Computed values

[LAK] Ti2HfCN2 (Imm2): density of states within about 0.2 eV of the Fermi level = 0.343 states/eV per atom
[LDA] TiMoS4 (P2/m): density of states within about 0.2 eV of the Fermi level = 0.546 states/eV per atom
[PBEsol] FeCoPd2 (Cmmm): density of states within about 0.2 eV of the Fermi level = 0.947 states/eV per atom, mean Fermi velocity = 2.932 10⁵ m/s, spin polarisation near the Fermi level = -68.86 %, largest spin moment on one atom = 3.095 μB
[LDA] Ag4CuAl5 (P-6m2): density of states within about 0.2 eV of the Fermi level = 0.225 states/eV per atom
[WC] ThAu2 (P6/mmm), under an applied pressure of 3 GPa: density of states within about 0.2 eV of the Fermi level = 0.608 states/eV per atom
[LDA] L21 MnCo2Si: density of states within about 0.2 eV of the Fermi level = 0.288 states/eV per atom, mean Fermi velocity = 5.389 10⁵ m/s, spin polarisation near the Fermi level = 97.24 %, largest spin moment on one atom = 3.140 μB [lab value: ordered moment 3.6 μB (L21, for Mn)]
[PBEsol] Au3Ag3Sn2 (Pm), +1.5% shear deformation between [001] and [010] (remark: doubtful): density of states within about 0.2 eV of the Fermi level = 0.312 states/eV per atom
[LDA] WRh (Pm-3m), same cell size and shape as WMo: density of states within about 0.2 eV of the Fermi level = 1.808 states/eV per atom, mean Fermi velocity = 3.793 10⁵ m/s